- amorphous InGaZnO4, O atom (bonded to 3 In and 1 Zn; 2.39 Å from the defect) at interstitial H (charge -1; as H on metal; nearest metals Ga at 1.6 Å, In at 2.5 Å, In at 2.8 Å, In at 3.1 Å and Ga at 3.2 Å): HSE06 on r2SCAN geometries (remark: such values missed their lab check; a learned potential made the glass; usually not the lowest form at this charge) quadrupole coupling C_Q of ¹⁷O -2.89 MHz